Simulation summary

When the reaction O-Sn(NMe2)3* + N2H4 → O-Sn(NMe2)2(NHNH2)* + HNMe2 (co-reactant's ligand exchange; following O-H* + Sn(NMe2)4 → O-Sn(NMe2)3* + HNMe2; the grafted Sn is bonded to one O of the surface) on α-cristobalite SiO2(101) with 4.9 single silanols per nm² (1.63 nm² cell) is calculated with HSE06-D3(BJ)//r²SCAN+rVV10 with a ωB97M-V cluster correction (remark: r2SCAN+rVV10 missed its lab check on barriers; a barrierless path may exist), the transition-state energy above the adsorbed reactants is 0.16 eV, the E(TS) − E(separated reactants) is -0.62 eV, the ΔE‡_rev (adsorbed products → TS) is 0.05 eV and the overall barrier E_b (biggest climb from any state to a downstream state, up to and including desorption) is 0.71 eV.